DFT results

With r²SCAN shifted to the HSE06 gap, we obtain for SrY2S4 in #62 a refractive index n_a at 589 nm of 2.40, a RI at 589 nm (along b) of 2.46 and an index of refraction for c-polarized light (589 nm) of 2.45.

With r²SCAN, we obtain for Rb3AgGe4 in #59 an electron occupation of the 4p subshell per rubidium atom of 6.0, an occupied Rb 4p band center relative to the valence band maximum of -12.14 eV, an electron occupation of the 4d subshell per silver atom of 9.8, an occupied Ag 4d band center relative to the valence band maximum of -4.33 eV, an electron occupation of the 4s subshell per germanium atom of 1.6 and an occupied Ge 4s band center relative to the valence band maximum of -7.11 eV.

With r²SCAN, we obtain for Bi2CuVO7 in #2 a stiffness coefficient c11 of 179 GPa, a stiffness coefficient c12 of 79.4 GPa, a stiffness coefficient c13 of 56.5 GPa, a stiffness coefficient c22 of 152 GPa, a stiffness coefficient c23 of 54.6 GPa and a stiffness coefficient c33 of 78.5 GPa.

With r²SCAN, we obtain for MgFeAs in #129 an imaginary part of the interband dielectric function at 3 eV of 12 and an imaginary part of the interband dielectric function at 5 eV of 13.